r2SCAN-D4//ωB97X-D3(BJ) gives the fragmentation of an isolated GaH(NH2)2 molecule into GaH(NH2)⁻ and NH2 upon electron attachment (remark: not checked against measurements) a thermodynamic threshold energy at 0 K of 2.54 eV.
RPBE at r2SCAN's lattice predicts that an O–P defect pair (O_{N}–P_{Si}) in β-Si3N4 (Cs geometry, charge q = 0) has a ⟨d(O–Si)⟩ over 2 Si neighbors of the defect O of 1.648 Å.
CCSD(T)//ωB97X-D3(BJ) predicts that gaseous Mo(PH3) (name: (phosphine)molybdenum) (remark: not checked against measurements; a species has a lower, rearranged form) has an ionisation energy (vertical) of 5.64 eV, an adiabatic IP of 5.60 eV and a vertical electron affinity EA_v of 0.47 eV.
DD-r2SCAN gives Al on Hf's site next to interstitial H in monoclinic HfO2 in P21/c (net spin 1 μB at charge -1 and 0 μB at charge -2, in a metastable form at charge -1) (remark: one charge is never the lowest (negative U); it has rearranged away from the named sites; such values missed their lab check) a relaxation energy in charge state -1, from the equilibrium geometry of charge state -2 of 1.73 eV and a relaxation energy in charge state -2, from the equilibrium geometry of charge state -1 of 2.03 eV.
r2SCAN+rVV10//rev-vdW-DF2 gives TiNBr3/TiN(100) with mixed N/Ti termination (remark: the same calculation in rev-vdW-DF2 missed its lab check) a formation energy relative to Ti(s), HBr(g), NH3(g) and H2(g) of -7.49 eV.
LDA predicts that gallium-doped tetragonal Hf0.5Zr0.5O2 (space group P42/nmc) with Ga on 6.25% of its cation sites and compensating vacancies on 1.56% of its O sites (in-plane cell vectors of the polar phase's (111) plane scaled by +3% biaxial strain, own orientation of lowest energy, one special quasi-random Hf15Zr15Ga2O63 cell) (remark: not checked against measurements; the tetragonal cell is distorted, and is tetragonal only on average) has a smallest pseudocubic lattice constant of 5.054 Å, a second-longest pseudocubic lattice parameter of 5.061 Å and a largest of the three pseudocubic cell lengths of 5.181 Å.
ωB97M-V//r2SCAN+rVV10 gives (dimethylamino)trimethylsilane adsorbed on OH-terminated amorphous InGaZnO4 (6.9 OH nm⁻²) (simulation cell cross-section 1.16 nm²) (remark: not checked against measurements; one patch of a glass that a learned potential made; the slab has a lower form) a molecular E_ads, negative for exothermic adsorption of -1.00 eV.
transition-state theory on rev-vdW-DF2//r2SCAN+rVV10 predicts that the reaction OH* + imidazole → N2C3H3* + H2O on OH-terminated amorphous SiO2 (4.1 OH nm⁻²) (1.45 nm² supercell, gas pressure 10 Pa) (remark: this method missed its lab check on sticking probabilities; one patch of a glass that a learned potential made; the adsorbed and transition states count from slightly different forms of the surface; the reference surface relaxed to a lower form; the slab has a lower form) has a log10 of the site-normalized net reaction rate in s⁻¹ at 150 °C, with competing channels neglected of -11.9, a log10 of the site-normalized net reaction rate in s⁻¹ at 250 °C, with competing channels neglected of -8.5, a log10 of the site-normalized net reaction rate in s⁻¹ at 350 °C, with competing channels neglected of -7.3 and a log10 of the site-normalized net reaction rate in s⁻¹ at 450 °C, with competing channels neglected of -6.4.
B2GP-PLYP-D3(BJ)//ωB97X-D3(BJ) gives the gas-phase ion-pair formation e⁻ + MoO2(acac) → MoO2⁺ + acac⁻ + e⁻ (acac: acetylacetonato) (remark: not checked against measurements; spin-contaminated) a thermodynamic threshold energy at 0 K of 11.17 eV.
scalar-relativistic CCSD(T) gives an isolated neutral Mn–Se atom pair (lowest state identified, atoms colliding head-on, vs. initial relative kinetic energy) (remark: not checked against measurements; less sure, as one determinant describes the pair poorly) a r_min(E = 100 eV) of 1.016 Å.
PBEsol ΔSCF on r2SCAN+rVV10 geometries gives a Zn atom (in C2H5Zn; bonded to C, and to 3 O of the surface) of the adsorbed product of the step O-H* + ZnEt2 → O-ZnEt* + C2H6 on hydroxylated α-Al2O3(0001), with 15.3 bridging OH per nm² (coverage 0.73 per nm²) (remark: its lab check passed, but had no case like this; its calibration, in a metal, may not carry over; the product may have lower forms) a Zn 2p3/2 core-electron binding energy (CEBE) from the adsorbate-free substrate's vacuum level on a scale anchored to one measured line of 1025.55 eV.
LAK ΔSCF on r2SCAN geometries predicts that an O atom (neighbours Zn at 1.88 Å (which has 4 O), Zn at 1.97 Å (5 O), Zn at 2.01 Å (4 O), Ga at 2.15 Å (5 O); 3.74 Å from the defect) at interstitial H (charge -1; as H on metal; nearest metals Zn at 1.6 Å, Zn at 1.7 Å, Zn at 2.7 Å, Zn at 3.0 Å and Zn at 3.0 Å) in amorphous InGaZnO_x (In/Ga/Zn molar ratio 1/3/6) (remark: not checked against measurements; a learned potential made the glass; usually not the lowest form at this charge; without the cell's charged background, about 0.2 eV higher per unit of positive charge) has an O 1s binding energy relative to the average for oxygen in the defect-free film of -0.57 eV.
r2SCAN predicts that Si on Al's site next to interstitial H in zinc-blende AlAs in F-43m (in its lowest form at each charge) (remark: not checked against measurements) has a diagonal component of the isotropic elastic dipole tensor, P_11 = P_22 = P_33 (charge state 0, positive for lattice expansion) of -0.8 eV.
r2SCAN gives an In atom (bonded to 6 O; 3.96 Å from the defect) at interstitial H (charge +1; as a hydroxyl; nearest metals Zn at 2.5 Å, Zn at 2.5 Å, In at 2.7 Å, Zn at 2.7 Å and In at 3.0 Å) in amorphous InGaZnO_x (In/Ga/Zn molar ratio 2/1/3) (remark: not checked against measurements; a learned potential made the glass; without the cell's charged background, about 0.2 eV higher per unit of positive charge; with the core hole its sign may differ) an initial-state contribution to the In 1s binding energy shift from the average over In atoms in the defect-free film of 0.25 eV and an initial-state ΔBE(In 1s) vs. the same atom without the defect of -0.02 eV.
r2SCAN gives an O atom (bonded to 2 In and 1 Ga; 3.73 Å from the defect) at an O vacancy (charge +2; the missing O was bonded to 3 In; nearest metals In at 2.1 Å, In at 2.2 Å, In at 2.6 Å, In at 2.7 Å and Zn at 3.6 Å) in amorphous In-Ga-Zn oxide (In:Ga:Zn = 3:1:2) (remark: such values missed their lab check; a learned potential made the glass) an electric quadrupole coupling constant C_Q of the O-17 nucleus of 4.82 MHz and a η_Q of 0.04.
RPBE//rev-vdW-DF2 gives Ta((CH3)3CN)N adsorbed on N-terminated ε-TaN(10-11) (remark: the same calculation in rev-vdW-DF2 missed its lab check) a formation energy relative to Ta(s), CH4(g), NH3(g) and H2(g) of 2.45 eV.
ωB97M-V//r2SCAN+rVV10 gives the etch step (*Ge)(*GeH)(*Si)SiF + HF(g) + H2O(g) → (*Ge)(*Si)SiF2 + *GeH2 + H2O(g) (HF breaking the Si-Ge dimer bond, with H2O as the proton's relay) on Si0.5Ge0.5(100)-(2×1), with one H on each dimer atom (at a site where one Si atom starts bonded to F at 1.61, Si at 2.36, Ge at 2.39, Ge at 2.45 Å, 1.22 nm² cell) (remark: r2SCAN+rVV10 missed its lab check on barriers; a higher saddle may lie on the way; a lower path may exist; one random arrangement of the alloy; the saddle covers only a later part of the step) an activation energy E_a, referenced to the adsorbed state of 0.95 eV and a TS energy relative to separated reactants of 0.10 eV.
r2SCAN+rVV10 predicts that Ge-doped m-ZrO2 (P21/c), 6.25 cat% Ge (in-plane cell vectors of the polar phase's (001) plane scaled by +1% biaxial strain, own orientation of lowest energy, one special quasi-random Zr30Ge2O64 cell) (remark: not checked against measurements) has an orientationally averaged static dielectric constant, clamped cell of 19.6, an out-of-plane static dielectric constant at constant strain, long and twofold axes lying in the film plane of 22.5, a mean electronic dielectric constant of 4.83, a smallest principal static relative permittivity, strain-clamped of 16.5, an intermediate principal static κ at fixed strain of 19.7 and a maximum principal value of the clamped static dielectric tensor (constant strain) of 22.5.
r2SCAN+rVV10//rev-vdW-DF2 gives the reaction Ir(CH2CHCH2)(CO)3* → Ir(CO)3* + CH2CHCH2* on Ir(111) (remark: this method puts whole depositions too far uphill; a bond is so stretched that an adsorbate may be little more than its pieces; a ligand is bound by another atom than usual) an energy change of the surface reaction, each species adsorbed on its own of -0.44 eV.
r2SCAN gives P on Mo's site at the top of the slip by 1/2[1-11] on (110) in Mo in Im-3m a phosphorus Bader net charge at the nearest site to the fault plane of -1.06 e, a nearest-neighbor distance of P on the site nearest the fault plane of 2.597 Å, a phosphorus Bader net charge away from the fault (bulk-like site) of -1.04 e, a shortest interatomic distance to P at a site far from the fault of 2.713 Å and a ΔV_rel at a site remote from the fault plane of -4.3 Å³.
ωB97M-V/SMD//B3LYP-D4 with no outer waters predicts that the aqueous conversion of [Co(NCS)(H2O)5]⁺ (octahedral, quartet, ligand bound by 1 N) to [Co(NCS)(H2O)4]⁺ (trigonal bipyramidal, quartet, ligand bound by 1 N) (balanced by liquid water; ligand, in any protonation state: thiocyanate) (remark: not checked against measurements) has a change in standard Gibbs free energy at 25 °C of 17.5 kJ/mol.
r2SCAN gives interstitial H in amorphous In-Ga-Zn oxide (In:Ga:Zn = 4:1:1) (174-atom sample no. 1) (remark: a learned potential made the glass; not checked against measurements) an all-O-site mean energy relative to the global minimum found, q = +1 of 1.06 eV and a σ_E over all O sites, q = +1 of 0.44 eV.
rev-vdW-DF2//r2SCAN+rVV10 predicts that a full inhibitor layer of butanethiol (bound by BuSH + Cl* → C4H9S* + HCl) on Cl-passivated Si(100)-2×1 with each dimer atom bonded to one Cl (in-plane cell area 1.18 nm², areal density of 6.8 molecules/nm²) (remark: r2SCAN+rVV10 missed its lab check on layers' densities and losses; the full layer is unfavourable at 200 °C and 100 Pa; this layer may not form) has a mean energy of reaction per molecule of 0.16 eV and a reaction energy of re-inserting the least stable molecule into the layer of 0.13 eV.
RPBE on rescaled r2SCAN geometries gives a freestanding 0.61-nm-diameter nanowire oriented along the [111] direction of Al3Sc in Pm-3m, #221 (12-atom Al9Sc3 repeat unit, axial transport at 300 K) (remark: not checked against measurements; functionals differ widely on its moments) a ballistic conductance for a Fermi level shift of -0.2 eV of 3.39 G₀, a ballistic conductance for a Fermi level shift of -0.1 eV of 2.39 G₀, a ballistic conductance for a Fermi level shift of +0.1 eV of 2.69 G₀ and a ballistic conductance for a Fermi level shift of +0.2 eV of 4.53 G₀.